Computed values

Formula  System  Theory  Remark  Quadrupole coupling C_Q of ¹⁷O [MHz]
amorphous InGaZnO4 generated with a cooling rate of 270 K/ps  O atom (bonded to 1 In, 1 Ga and 2 Zn; to 1 In, 1 Ga and 1 Zn without the defect; 3.72 Å from the defect) at interstitial H (charge +1; as a hydroxyl; nearest metals Ga at 2.4 Å, Zn at 2.4 Å, Zn at 2.6 Å, Zn at 2.9 Å and Zn at 3.2 Å)  HSE06 on r2SCAN geometries  such values missed their lab check; a learned potential made the glass  -2.29